C₁₂H₇O₃F [P1̄, No. 2] by HSE06+D3 → calculated smallest direct gap 3.76 eV, crystal density 1.58 g cm⁻³, energy relative to the most stable decomposition products 282 meV atom⁻¹
orthorhombic beryllium silicon nitride [Pna2₁, No. 33] by HSE06 → calculated smallest direct gap 6.66 eV, crystal density 3.26 g cm⁻³; vs lab value: density 3.24 g/cm³ (298 K, X-ray)
AgMgPO₄ [Cmcm, No. 63] by HSE06 → calculated smallest direct gap 4.62 eV
Sb6O13 [Imm2] by HSE06 → calculated smallest direct gap 3.73 eV
magnesium tetraboride (MgB₄) [Pnma, No. 62] by HSE06 → calculated smallest direct gap 1.08 eV
Na2PtH6 [Fm-3m] by HSE06 → calculated smallest direct gap 5.45 eV
Mg2GeSiN4 [Pc] by HSE06 → calculated smallest direct gap 5.09 eV
Rb₂As₃ [Fmmm, No. 69] by HSE06 → calculated smallest direct gap 0.94 eV
Li₂HgGeSe₄ [I4̄2m, No. 121] by HSE06 → calculated smallest direct gap 1.89 eV; vs lab value: Li2HgGeSe4 (orthorhombic, Pmn21): band gap 2.27 eV
C6O3N6 [P21] by r2SCAN+D4 → calculated smallest direct gap 3.04 eV
Ca₃LaCr₂Ti₂O₁₂ [Pm, No. 6] by r2SCAN+U → calculated smallest direct gap 0.23 eV
LiCa₃RuO₆ [R3̄c, No. 167] by HSE06 → calculated smallest direct gap 2.85 eV
Cd₂MnTe₃ [I4̄m2, No. 119] by HSE06 → calculated smallest direct gap 2.15 eV, bandgap calculated with spin–orbit coupling (SOC) 1.95 eV
RaSbO2I [Cmcm] by HSE06 → calculated smallest direct gap 3.47 eV
Mn2O3 [Pbca] by r2SCAN+U → calculated smallest direct gap 0.11 eV; vs lab value: Mn2O3 (ζ, perovskite, P-1): band gap 0.45 eV (direct)
Cd2Zn2TeSe3 [C2] by r2SCAN+rVV10 → calculated smallest direct gap 1.27 eV